Within transition-state theory on rev-vdW-DF2//r²SCAN+rVV10, the reaction [C2H6N]* + Mo(CO)6 → [C2H6N]Mo(CO)5* + CO at a full inhibitor layer of bis(dimethylamino)dimethylsilane (bound by SiMe2(NMe2)2 → SiC4H12N* + C2H6N*; 1.1 per nm²) on pristine TiN(100) (supercell area 1.78 nm², p_gas = 10 Pa) (remark: not checked against measurements; an unconfirmed saddle; other bonds change too; with estimated vibrations) is found to have a log10(net TOF / s⁻¹) at 150 °C, without competing reactions of -23.3, a log10(net TOF / s⁻¹) at 250 °C, without competing reactions of -19.4 and a log10(net TOF / s⁻¹) at 350 °C, without competing reactions of -16.7.
Within transition-state theory on rev-vdW-DF2//r²SCAN+rVV10, the reaction [C4H9S]* + SiH2(NEt2)2 → NEt2* + [C4H9S]SiH2(NEt2) (SiH2(NEt2)2 = bis(diethylamino)silane) at a full inhibitor layer of butanethiol (bound by BuSH → C4H9S* + ½ H2; 5.7 per nm²) on clean (0001) facet of Ru (supercell area 1.57 nm², p_gas = 10 Pa) (remark: not checked against measurements; from a constrained structure, not a true saddle; the final products' energy is unknown; with estimated vibrations) is found to have a log10(net TOF / s⁻¹) at 150 °C, without competing reactions of -86.7, a log10(net TOF / s⁻¹) at 250 °C, without competing reactions of -70.9 and a log10(net TOF / s⁻¹) at 350 °C, without competing reactions of -60.0.
The reaction Ru(EtCp)2 → C14H17Ru* + H* (by C-H scission; Ru(EtCp)2 = bis(ethylcyclopentadienyl)ruthenium) at a full inhibitor layer of butylsilane (bound by SiH3(nBu) → SiC4H11* + ½ H2; 6.1 per nm²), less one molecule per cell, on clean (111) facet of Cu (supercell area 1.48 nm², p_gas = 10 Pa) was studied in transition-state theory on r²SCAN+rVV10 (remark: not checked against measurements; a product has no bond to the surface, and might desorb; an unconfirmed saddle; assumes that the H is carried off; with estimated vibrations), where its log10(net TOF / s⁻¹) at 150 °C, without competing reactions equals -22.1, its log10(net TOF / s⁻¹) at 250 °C, without competing reactions equals -18.0 and its log10(net TOF / s⁻¹) at 350 °C, without competing reactions equals -15.2.
The reaction C4H9O3P* + H* + H2O → BuPO3H2 + OH* at a full inhibitor layer of butylphosphonic acid (bound by BuPO3H2 → PC4H10O3* + H*; 2.8 per nm²) on wurtzite CoO(0001) with 5.7 bridging OH per nm² (a model of native cobalt oxide) (supercell area 1.40 nm², p_gas = 10 Pa) was studied in transition-state theory on HSE06-D3(BJ)//r²SCAN+rVV10 (remark: r2SCAN+rVV10 missed its lab check on layers' densities and losses; a higher saddle may lie on the way; an unconfirmed saddle; includes a rearrangement of the surface; other bonds change too; the loss may only thin the layer; with estimated vibrations), where its log10(net TOF / s⁻¹) at 150 °C, without competing reactions equals -15.4, its log10(net TOF / s⁻¹) at 250 °C, without competing reactions equals -10.7, its log10(net TOF / s⁻¹) at 350 °C, without competing reactions equals -7.5 and its log10(net TOF / s⁻¹) at 450 °C, without competing reactions equals -5.2.